Calculated properties

r2SCAN+rVV10 gives the reaction Si-C + H2S → Si-SH + H-C of one molecule with one Si-C bond in hydrogenated amorphous silicon carbonitride (SiCN:H) with 39% H (modelled as Si36N22C28H54) (at one 1.92 Å bond picked for a low transition state, with the attacked Si bonded to 2 N and 2 C, and the leaving C to 1 H and 3 Si at angles of 93°, 102° and 146° to the bond) (remark: the glass is a bond-switching model) a ΔE<sub>ZPE</sub> (free gas + empty glass → pre-reactive complex) of 0.04 eV and a ZPVE contribution to the reaction energy ΔE<sub>r</sub> (w.r.t. the gas-phase reactant and guest-free glass) of 0.18 eV.
r2SCAN+rVV10 predicts that the reaction Si-O + NH3 → Si-NH2 + H-O of one molecule with one Si-O bond in porous organosilicate glass (SiCOH) with two methyl groups to three Si (modelled as Si27C18O45H54) (at one 1.62 Å bond picked as typical, with the attacked Si bonded to 3 O and 1 C, and the leaving O to 2 Si at an angle of 152° to the bond) (remark: the glass is a bond-switching model) has a ΔE<sub>ZPE</sub> (free gas + empty glass → pre-reactive complex) of 0.04 eV, a ZPE correction to the barrier measured from the separated reactants (free gas and empty glass) of 0.03 eV and a ZPVE contribution to the reaction energy ΔE<sub>r</sub> (w.r.t. the gas-phase reactant and guest-free glass) of 0.08 eV.